First-principles data

DD-RSH-CAM predicts that Zn at the Si position in alpha-quartz SiO2 (remark: this charge state isn't settled) has a nearest-neighbor Zn-O distance (charge state -1) of 1.83 Å, an off-centre displacement of the Zn atom at charge -1 of 0.42 Å, a nearest-neighbor Zn-O distance (charge state -2) of 1.89 Å and an off-centre displacement of the Zn atom at charge -2 of 0.19 Å. DD-RSH-CAM gives Zn at the Y position in trigonal YOF (remark: this charge state isn't settled) a nearest-neighbor Zn-O distance (charge state +3) of 1.94 Å, an off-centre displacement of the Zn atom at charge +3 of 0.69 Å, a nearest-neighbor Zn-O distance (charge state +2) of 2.01 Å, an off-centre displacement of the Zn atom at charge +2 of 0.67 Å, a nearest-neighbor Zn-O distance (charge state +1) of 2.00 Å and an off-centre displacement of the Zn atom at charge +1 of 0.50 Å. DFT-r2SCAN predicts that Zn on Ti's site in rutile TiO2 [P42/mnm] (remark: this charge state isn't settled) has a nearest-neighbor Zn-O distance (charge state +1) of 1.89 Å and an off-centre displacement of the Zn atom at charge +1 of 0.34 Å. DFT-HSE06 gives Zn at the Ti position in lead zirconium titanium oxide (Pb2ZrTiO6) [R3m, #160] (remark: this charge state isn't settled) a nearest-neighbor Zn-O distance (charge state +2) of 1.95 Å, an off-centre displacement of the Zn atom at charge +2 of 0.17 Å, a nearest-neighbor Zn-O distance (charge state -2) of 2.03 Å and an off-centre displacement of the Zn atom at charge -2 of 0.01 Å. DFT-HSE06 predicts that a Zn interstitial in tetragonal BaTiO3 [P4mm, #99] (remark: the perfect host is probably unstable at 0 K) has a nearest-neighbor Zn-O distance (charge state +2) of 1.95 Å. DFT-r2SCAN predicts that Zn at the Ge position in α-quartz GeO2 (remark: this charge state isn't settled) has a nearest-neighbor Zn-O distance (charge state +4) of 2.00 Å, an off-centre displacement of the Zn atom at charge +4 of 2.47 Å, a nearest-neighbor Zn-O distance (charge state +3) of 1.90 Å, an off-centre displacement of the Zn atom at charge +3 of 2.28 Å, a nearest-neighbor Zn-O distance (charge state +2) of 1.84 Å and an off-centre displacement of the Zn atom at charge +2 of 2.12 Å. DD-RSH-CAM predicts that Zn at the Y position in cubic Y2O3 (Wyckoff position 24d, coordinated by 6 O at an average distance of 2.28 Å) has a nearest-neighbor Zn-O distance (charge state +2) of 2.00 Å, an off-centre displacement of the Zn atom at charge +2 of 0.63 Å, a nearest-neighbor Zn-O distance (charge state +1) of 1.97 Å, an off-centre displacement of the Zn atom at charge +1 of 0.58 Å, a nearest-neighbor Zn-O distance (charge state 0) of 2.01 Å and an off-centre displacement of the Zn atom at charge 0 of 0.24 Å. DFT-HSE06 predicts that Zn at the Be position in alpha-BeO (remark: this charge state isn't settled) has a nearest-neighbor Zn-O distance (charge state 0) of 1.87 Å, an off-centre displacement of the Zn atom at charge 0 of 0.01 Å, a nearest-neighbor Zn-O distance (charge state -2) of 1.97 Å and an off-centre displacement of the Zn atom at charge -2 of 0.16 Å. DFT-r2SCAN gives Zn at the Zr position in hafnium zirconium oxide (HfZrO4) [Cmmm, #65] a nearest-neighbor Zn-O distance (charge state +3) of 1.87 Å, an off-centre displacement of the Zn atom at charge +3 of 1.41 Å, a nearest-neighbor Zn-O distance (charge state +2) of 1.88 Å, an off-centre displacement of the Zn atom at charge +2 of 1.21 Å, a nearest-neighbor Zn-O distance (charge state -1) of 2.09 Å and an off-centre displacement of the Zn atom at charge -1 of 0.08 Å. DFT-HSE06 gives a Zn interstitial in tetragonal rutile SnO2 a nearest-neighbor Zn-O distance (charge state +2) of 1.90 Å. DFT-HSE06 predicts that a Zn interstitial in cubic perovskite SrTiO3 has a nearest-neighbor Zn-O distance (charge state +2) of 1.94 Å. DD-RSH-CAM predicts that Zn at the Nb position in ferroelectric LiNbO3 [R3c, #161] has a nearest-neighbor Zn-O distance (charge state 0) of 1.92 Å, an off-centre displacement of the Zn atom at charge 0 of 0.58 Å, a nearest-neighbor Zn-O distance (charge state -3) of 2.01 Å and an off-centre displacement of the Zn atom at charge -3 of 0.01 Å. DFT-HSE06 predicts that Zn at the Si position in sinoite (Si2ON2) has a nearest-neighbor Zn-O distance (charge state -1) of 1.85 Å, an off-centre displacement of the Zn atom at charge -1 of 0.19 Å, a nearest-neighbor Zn-O distance (charge state -2) of 1.88 Å and an off-centre displacement of the Zn atom at charge -2 of 0.10 Å. DFT-HSE06 predicts that a Zn interstitial in hafnon (HfSiO4) (remark: this charge state isn't settled) has a nearest-neighbor Zn-O distance (charge state +2) of 1.90 Å, a nearest-neighbor Zn-O distance (charge state 0) of 1.82 Å, a nearest-neighbor Zn-O distance (charge state -2) of 1.88 Å and a nearest-neighbor Zn-O distance (charge state -4) of 1.87 Å. DFT-r2SCAN gives interstitial Zn in ZrO2 [Pca21] (remark: this charge state isn't settled) a nearest-neighbor Zn-O distance (charge state -1) of 2.00 Å and a nearest-neighbor Zn-O distance (charge state -2) of 2.00 Å.